{"compound": "Ti2TeSe6", "space_group": "C2/m, #12", "system": "2D form, number of layers: 1", "method": "MS-B86bl", "VBM depth below vacuum [eV]": 5.30}
{"compound": "SrAgZnSi2", "space_group": "I-4m2, #119", "system": "In atom occupying a Zn lattice site (In(Zn)), 1 out of 5", "method": "HSE", "mean density of states in a window of roughly ±0.4 eV centred on EF [states/eV per atom]": 0.182}
{"compound": "Hf2ZrCoCu2Al3", "space_group": "Amm2", "method": "HSE", "theoretical energy gap [eV]": 0.00}
{"compound": "RhNi4Cu4", "space_group": "I4/mmm", "method": "GGA-PBEsol", "c13 [GPa]": 176.7, "c33 [GPa]": 263.0, "c44 [GPa]": 119.0, "largest atomic spin magnetic moment [μ_B]": 0.132, "VRH Poisson's ratio": 0.331, "speed of sound (longitudinal, polycrystalline) [km s⁻¹]": 5.636}
{"compound": "Cu2B2S3Se", "space_group": "C2, #5", "system": "As atom occupying a S lattice site (As(S)) (site 2 of 2), 1 out of 12", "method": "r²SCAN", "length of lattice vector a [angstrom]": 10.48, "b-axis length [angstrom]": 5.035, "lattice parameter c [angstrom]": 5.141, "⟨d⟩ from the doped site to its 2 NNs [angstrom]": 2.053, "volume change per atom [%]": 1.224}
{"compound": "Ru3Rh4Co7", "space_group": "P3m1, #156", "method": "r²SCAN", "mean density of states in a window of roughly ±0.4 eV centred on EF [states/eV per atom]": 0.989, "degree of spin polarisation around EF [%]": -19.97, "largest atomic spin magnetic moment [μ_B]": 1.974}
{"compound": "Y6NiSn2", "space_group": "P-62m, #189", "method": "PBEsol+DMFT", "largest paramagnetic-state d-shell local moment at long times [μ_B]": 0.053, "maximum instantaneous local moment of a d shell [μ_B]": 1.039}
{"compound": "CsCl-type ScAg", "system": "(1 1 0) face, d_slab = 12.0 Å", "method": "r²SCAN", "average nearest-neighbor distance [angstrom]": 2.892, "film thickness measured between the outermost atomic centers [angstrom]": 9.668, "shortest interatomic distance d_min [angstrom]": 2.833}
{"compound": "BaSrMgAs2", "space_group": "Cmc21, #36", "system": "(1 1 0) face, d_slab = 13.1 Å", "method": "DFT-LDA", "electron affinity (EA) [eV]": 2.32}
{"compound": "In2GaS4", "space_group": "P21/m, #11", "method": "BEEF-vdW", "mean density of states in a window of roughly ±0.4 eV centred on EF [states/eV per atom]": 0.245, "E_mix (ref. In3S4 and Ga3S4, both R-3m) [meV atom⁻¹]": 10.53}
{"compound": "WRu2Zn", "space_group": "Fm-3m", "system": "(110) surface, 6.4 Å film", "method": "r²SCAN", "theoretical energy gap [eV]": 0.00}
{"compound": "CsCaSbBr6", "space_group": "P312, #149", "method": "HISS", "theoretical smallest valence-to-conduction band gap at the same k-point [eV]": 4.160}
{"compound": "Mg4RhNi", "space_group": "P4/mmm, #123", "system": "(1 1 0) face, d_slab = 6.6 Å", "method": "HSE", "E_vac − EF [eV]": 3.83}
{"compound": "Al3AsSb2", "space_group": "I-4m2", "system": "(100) surface, 10.6 Å film", "method": "r²SCAN", "theoretical energy gap [eV]": 0.80}
{"compound": "HfNbIn", "space_group": "I4mm, #107", "system": "(1 1 0) face, d_slab = 7.5 Å", "method": "HSE", "mean density of states in a window of roughly ±0.2 eV centred on EF [states/eV per atom]": 1.008}
{"compound": "WSTe", "system": "neutral Te vacancy in a sheet, 48-atom cell", "method": "HSE", "theoretical largest spacing between adjacent energy levels near the Fermi level [eV]": 1.402, "theoretical ε(lowest unoccupied) − ε(highest occupied) [eV]": 1.402}
{"compound": "AgCu2PS4", "space_group": "Pmn21, #31", "system": "Pb atom occupying an Ag lattice site (Pb(Ag)), 1 out of 4", "method": "GGA-PBEsol", "ΔE_sub [eV]": 0.95}
{"compound": "NiCu8", "space_group": "I4/mmm, #139", "method": "GGA-PBEsol", "minimum optical phonon frequency ω_min at the Γ point (imaginary modes negative) [cm^-1]": 155.2}
{"compound": "GeSH2", "space_group": "Cm, #8", "system": "neutral antisite S on the Ge sublattice (S(Ge)), 36-site supercell, all Δμ = 0 relative to the elemental phases", "method": "r²SCAN", "remark": "doubtful: it includes the strain energy of another functional's geometry", "E_f [eV]": 2.29}
{"compound": "Sc6CuAuAl4", "space_group": "I4/mmm, #139", "method": "r2SCAN-L", "mean density of states in a window of roughly ±0.4 eV centred on EF [states/eV per atom]": 0.689}
{"compound": "NiAg2CuIr3", "space_group": "Cm, #8", "method": "HSE", "mean density of states in a window of roughly ±0.4 eV centred on EF [states/eV per atom]": 0.610, "E_mix (ref. NiAg2Cu4 and NiAg2Ir4, both Cm) [meV atom⁻¹]": 34.05}
{"compound": "SrAg2Zn2", "space_group": "P4/nmm, #129", "system": "(1 0 0) face, d_slab = 4.5 Å", "method": "BEEF-vdW", "remark": "doubtful", "E_vac − EF [eV]": 3.61}
{"compound": "Hf3Pd5", "space_group": "P4/mmm", "system": "Zn substituting for Pd (site 2 of 3), 1 in 20", "method": "r2SCAN+rVV10", "remark": "doubtful: it includes the strain energy of another functional's geometry", "ΔE_sub [eV]": 0.73}
{"compound": "Ga2SiS", "space_group": "I-42d, #122", "system": "Ge atom occupying a Ga lattice site (Ge(Ga)), 1 out of 20", "method": "vdW-DF2", "total magnetic moment per cell [μ_B]": 0.923, "largest atomic spin magnetic moment [μ_B]": 0.172}